compound & system & method & remark & thermochemical threshold energy at 0 K [eV] \\
\hline
the gas-phase ion-pair formation e⁻ + SiCl3(hmds) → SiCl2(hmds)⁺ (rearranged) + Cl⁻ + e⁻ & hmds: bis(trimethylsilyl)amido & ωB97M-V//ωB97X-D3(BJ) & not checked against measurements & 6.58 \\
the gas-phase dissociative electron attachment e⁻ + SbCl2(OtBu) → SbCl2⁻ + OtBu & - & B2GP-PLYP-D3(BJ)//ωB97X-D3(BJ) & not checked against measurements; a ground state's spin is unsure & 1.39 \\
Cl-loss channel forming SbCl(NiPr$_2$)⁻ in DEA to gaseous SbCl$_2$(NiPr$_2$) & - & PBE0-D3(BJ)//ωB97X-D3(BJ) & not checked against measurements & 1.99 \\
the gas-phase dissociative ionization e⁻ + FeCpMe(CO)2 → FeCpMe(CO) + CO⁺ + 2 e⁻ & - & B2GP-PLYP-D3(BJ)//ωB97X-D3(BJ) & not checked against measurements & 16.17 \\
electron-impact appearance of py⁺ from gaseous LaCl$_3$(py), with neutral LaCl$_3$ and 2 e⁻ as co-products & py: pyridine & PBE0-D3(BJ)//ωB97X-D3(BJ) & not checked against measurements & 10.32 \\
Al(NiPr2)⁺ formation from gas-phase AlCl(NiPr2) (e⁻ + AlCl(NiPr2) → Al(NiPr2)⁺ + Cl + 2e⁻) & - & CCSD(T)//ωB97X-D3(BJ) & not checked against measurements & 10.80 \\
electron-induced heterolytic dissociation SnCl$_4$(OH$_2$) → SnCl$_4$⁻ + H$_2$O⁺ in the gas phase & - & CCSD(T)//ωB97X-D3(BJ) & not checked against measurements & 10.44 \\
the gas-phase dissociative electron attachment e⁻ + VPhCl3 → VPhCl2⁻ + Cl & - & ωB97M-V//ωB97X-D3(BJ) & not checked against measurements; far from the other functionals & 0.61 \\
gas-phase dissociative electron attachment e⁻ + BH(iPr)2 → BH(iPr) + iPr⁻ & - & CCSD(T)//ωB97X-D3(BJ) & not checked against measurements & 4.40 \\
gas-phase ion-pair formation e⁻ + AsMe2(OtBu) → AsMe2⁻ + OtBu⁺ (rearranged) + e⁻ & - & r²SCAN-D4//ωB97X-D3(BJ) & not checked against measurements & 8.27 \\
gas-phase ion-pair formation e⁻ + Sb(SiMe3)Cl2 → SbCl2⁻ + SiMe3⁺ + e⁻ & - & r²SCAN-D4//ωB97X-D3(BJ) & not checked against measurements; a ground state's spin is unsure & 6.94 \\
the gas-phase ion-pair formation e⁻ + WF6(thf) → WF6⁻ + THF⁺ + e⁻ & thf: tetrahydrofuran & PBE0-D3(BJ)//ωB97X-D3(BJ) & not checked against measurements & 6.26 \\
gas-phase dissociative electron attachment e⁻ + LaCl2(OEt) → LaCl2⁻ + OEt & - & r²SCAN-D4//ωB97X-D3(BJ) & not checked against measurements; a structure keeps a stray imaginary mode & 3.53 \\
electron-induced heterolytic dissociation Cr(CO)$_4$(PH$_3$) → Cr(CO)$_3$(PH$_3$)⁻ + CO⁺ in the gas phase & - & r²SCAN-D4//ωB97X-D3(BJ) & not checked against measurements & 14.25 \\
the gas-phase dissociative electron attachment e⁻ + WCl4(OiPr)2 → WCl4(OiPr) + OiPr⁻ & - & r²SCAN-D4//ωB97X-D3(BJ) & not checked against measurements & 1.50 \\
gas-phase dissociative electron attachment e⁻ + Ti(OMe)3(OSiMe3) → Ti(OMe)3⁻ + OSiMe3 & - & ωB97M-V//ωB97X-D3(BJ) & not checked against measurements & 4.61 \\
gas-phase dissociative ionization e⁻ + TiCl(NMe2) → TiCl + NMe2⁺ (rearranged) + 2 e⁻ & - & PBE0-D3(BJ)//ωB97X-D3(BJ) & not checked against measurements & 9.36 \\
gas-phase dissociative ionization e⁻ + ZnMe2(NHMe2) → ZnMe(NHMe2)⁺ + CH3 + 2 e⁻ & - & CCSD(T)//ωB97X-D3(BJ) & not checked against measurements & 7.92 \\
gas-phase dissociative ionization e⁻ + WO2(NMe2)2 → WO2(NMe2) + NMe2⁺ (rearranged) + 2 e⁻ & - & PBE0-D3(BJ)//ωB97X-D3(BJ) & not checked against measurements & 9.66 \\
hfac⁻ formation by DEA to gaseous TiCl$_3$(1,1,1,5,5,5-hexafluoropentane-2,4-dionato), with TiCl$_3$ as the neutral co-fragment & hfac: hexafluoroacetylacetonato & PBE0-D3(BJ)//ωB97X-D3(BJ) & not checked against measurements & -0.30 \\
the gas-phase dissociative ionization e⁻ + TeMe(OtBu) → Te(OtBu)⁺ + CH3 + 2 e⁻ & - & CCSD(T)//ωB97X-D3(BJ) & not checked against measurements & 10.16 \\
the gas-phase dissociative electron attachment e⁻ + Ti(NCO)(NMe2)3 → Ti(NMe2)3⁻ + NCO & - & r²SCAN-D4//ωB97X-D3(BJ) & not checked against measurements; a ground state's spin is unsure & 5.01 \\
gas-phase dissociative ionization e⁻ + SiH3(NMe2) → SiH3 + NMe2⁺ (rearranged) + 2 e⁻ & - & B2GP-PLYP-D3(BJ)//ωB97X-D3(BJ) & not checked against measurements & 9.52 \\
gas-phase dissociative electron attachment e⁻ + AcOnBu → nBu + OAc⁻ & parent molecule: butyl acetate & CCSD(T)//ωB97X-D3(BJ) & not checked against measurements & 0.60 \\
electron-impact ion-pair formation from the gas-phase MoCl$_5$–pyridine adduct, giving MoCl$_5$⁻ and the pyridine radical cation with the electron scattered & py: pyridine & B2GP-PLYP-D3(BJ)//ωB97X-D3(BJ) & not checked against measurements & 6.39 \\
gas-phase dissociative ionization e⁻ + IrCp(PH3) → IrCp + PH3⁺ + 2 e⁻ & - & CCSD(T)//ωB97X-D3(BJ) & not checked against measurements & 12.22 \\
the gas-phase dissociative ionization e⁻ + Fe(dmbd)(CO)3 → Fe(dmbd)(CO)2⁺ + CO + 2 e⁻ & dmbd: 2,3-dimethylbutadiene & PBE0-D3(BJ)//ωB97X-D3(BJ) & not checked against measurements; the double hybrid and the other functionals disagree; a ground state's spin is unsure & 8.37 \\
gas-phase ion-pair formation e⁻ + Mg(OH)(acac) → Mg(acac)⁺ + OH⁻ + e⁻ & acac: acetylacetonato & r²SCAN-D4//ωB97X-D3(BJ) & not checked against measurements & 9.11 \\
the gas-phase dissociative ionization e⁻ + HfCp(NMe2) → Hf(NMe2) + Cp⁺ + 2 e⁻ & - & CCSD(T)//ωB97X-D3(BJ) & not checked against measurements & 12.56 \\
the gas-phase dissociative ionization e⁻ + Ga(NH2)(NHtBu)2 → Ga(NHtBu)2 + NH2⁺ + 2 e⁻ & - & r²SCAN-D4//ωB97X-D3(BJ) & not checked against measurements & 14.58 \\
gas-phase dissociative electron attachment e⁻ + VEt4 → VEt3 + C2H5⁻ & - & r²SCAN-D4//ωB97X-D3(BJ) & not checked against measurements & 2.41 \\
gas-phase dissociative electron attachment e⁻ + Ru(vtms)(CO)3 → Ru(CO)3⁻ + SiMe3(vinyl) & vtms: vinyltrimethylsilane & ωB97M-V//ωB97X-D3(BJ) & not checked against measurements & 0.15 \\